Simulation summary

Crystal; Symmetry; System; Method; Remark; Result
GeSi2Ti2Zr; Cmmm; at 5 GPa; PET-OMat-S (machine-learned potential); -; volume 15.7 Å³ per atom
Li2Sn; Fm-3m; -; PET-OMAD-S (machine-learned potential); without LO-TO splitting; ω_max(Γ) 272 cm-1